crystal & symmetry & functional & DOS within ~0.2 eV of E_F [states/eV per atom] & Hill-averaged shear modulus G_H [GPa] & Hill Young's modulus E_H [GPa] & single-crystal elastic constant C11 [GPa] & single-crystal elastic constant C12 [GPa] & single-crystal elastic constant C13 [GPa] \\
\hline
hexagonal Sr₃InO & P6₃/mmc & PBEsol & 0.766 & 10.53 & 28.63 & 67.10 & 23.97 & 9.87 \\